Formula	Method	Δ<sub>r</sub>E [kJ/mol]
H<sub>3</sub>Si–SiH<sub>3</sub> bond insertion by SiH<sub>2</sub>	MP2 (PySCF)	-237.19
H<sub>3</sub>Si–SiH<sub>2</sub>OH bond insertion by B(OH)	ωB97M-V (PySCF, basis: jun-cc-pV(Q+d)Z)	-179.85
the insertion of GeH(NH2) into H3Si-Cl	CCSD(T) (Psi4, basis: cc-pV(T+d)Z)	-74.29